Q: What does r2SCAN meta-GGA give for the (010) surface of Cu2GeSeS2 [Imm2]?
A: The surface energy is 0.41 J/m2.